Calculated properties

alpha-Al2O3, Ir_Al defect, charge -2, spin 1, about C3 symmetry, nucleus: O with 4 Al at 1.84 to 2.00 Å, 4.87 Å from the atom with the most spin, mean of 3 alike
functional: r²SCAN on HSE06 geometries
remark: this charge is never the stable one
eQV_zz/h at the ¹⁷O nucleus: 2.99 MHz
spin density integrated over the atom's Voronoi cell: 0.004 electrons